Compound; Space group; Method; Result
IrSi2; Fm-3m; vdW-DF2; volume 17 Å³ per atom
RuPt3Ni2; P3m1; optB88-vdW; net moment 0.3 μB per atom